{"formula": "bare Cu(111) slab", "case": "reaction AlMe3 → C3H8Al* + H* (by C-H scission; AlMe3 = trimethylaluminium), 0.88 nm² cell", "xc": "r2SCAN+rVV10", "transition-state Bader charge of the reacting Cu atom [e]": 0.14, "transition-state Bader charge of the reacting C atom [e]": -0.76, "transition-state Bader charge of the reacting H atom [e]": -0.12}
{"formula": "bare Cu2O(111)", "case": "reaction SiMe3(NMe2) → SiMe3* + NMe2* (dissociative adsorption), 1.24 nm² cell", "xc": "r2SCAN+rVV10", "remark": "the reference surface relaxed to a lower form", "transition-state Bader charge of the reacting Cu atom [e]": 0.54, "transition-state Bader charge of the reacting O atom [e]": -1.30, "transition-state Bader charge of the reacting Si atom [e]": 2.96, "transition-state Bader charge of the reacting N atom [e]": -1.22}